compound & symmetry & system & method & remark & calculated band gap [eV] & experimental value \\
\hline
Al₂P₂SnO₈ & P3̄ & - & r2SCAN+rVV10 & - & 0.00 & - \\
Mg₂AgGaTe₃Se & Cm & - & r²SCAN & - & 1.73 & - \\
beta-CuCNS & R3m & -3% biaxial strain in the (10-10) plane & HSE & - & 3.28 & CuCNS (β, R3m): optical gap = 3.6 eV (p-type, absorption edge at 345 nm, diffuse reflectance) \\
Al₃BNP₃ & Cm & -1% biaxial strain in the (010) plane & HSE & - & 1.09 & - \\
C₃₈H₂₂ & P2₁/c & at 2 GPa & HSE06+D3(BJ) & doubtful: the cell isn't fully relaxed & 1.78 & - \\
NbTa₈ & I4/mmm & - & GGA-PBEsol & - & 0.00 & - \\
CuTa₂W₅ & Pm & on the lattice of TiTa2W5 & HSE03 & - & 0.00 & - \\
NbVRu3Si2 & R3m & +3% biaxial strain in the (0001) plane, other dimensions held & MS-PBEl & - & 0.25 & - \\